Simulation summary

With Boltzmann equation in r2SCAN+U, with O's mass set to 4, we obtain for VO (vanadium oxide) (space group Pmmn, #59) (temperature: 300, mass of: O, mass: 4.0) (remark: without scattering by spins) a directionally averaged κ_L at 300 K from the r2SCAN+U phonon BTE with one element's mass altered of 121.88 W/m-K, a κ_L along the highest-κ_L direction with one element's mass modified (BTE, r²SCAN+U, 300 K) of 152.13 W/m-K, a lowest directional κ_L at 300 K (r2SCAN+U, phonon BTE, one element's mass altered) of 92.09 W/m-K, a ratio of highest to lowest directional lattice thermal conductivity at 300 K from the Boltzmann transport equation with r2SCAN+U and a modified atomic mass for one element of 1.65, an isotopically pure κ_lat at 300 K (orientational average, phonon BTE, r²SCAN+U, mass substitution on one element) of 122.05 W/m-K and a lattice thermal conductivity along the a axis at 300 K from the Boltzmann transport equation using r²SCAN+U, with the mass of one element altered of 152.13 W/m-K.